First-principles data

Calculations on ScRhIrZn in F-43m with r2SCAN yield a states at Fermi level with spin-orbit coupling of 0.46 per eV per atom and a cohesive energy with spin-orbit coupling of 5.01 eV/atom.

With r2SCAN, we obtain for AgAuZn$_{4}$ in C2/m a states at Fermi level with spin-orbit coupling of 0.21 per eV per atom.

Calculations on HfRh$_{2}$Cu in P4/mmm with r2SCAN yield a states at Fermi level with spin-orbit coupling of 0.80 per eV per atom and a cohesive energy with spin-orbit coupling of 5.80 eV/atom.

Calculations on Sc$_{5}$RhIr$_{4}$ in P4/mmm with r2SCAN yield a states at Fermi level with spin-orbit coupling of 0.19 per eV per atom and a cohesive energy with spin-orbit coupling of 6.18 eV/atom.